r2SCAN gives AuSn2 (Pnnm) ((010) in-plane biaxial strain of +3%) a lowest optical phonon frequency at Γ (imaginary shown as negative) of 44.68 1/cm. PBEsol predicts that TaPdSi (P-62m) (remark: doubtful) has a bulk resistivity at room temperature of 197.6 μΩ-cm.